Simulation summary

Within r²SCAN, a (20-1)-oriented K2Cd3GeP4 surface (Cm) is found to have a surface energy σ of 0.36 J/m^2. The (211) facet of NaTiO(BO3) (Pnma) was studied in r²SCAN, where its surface energy σ equals 0.72 J/m^2.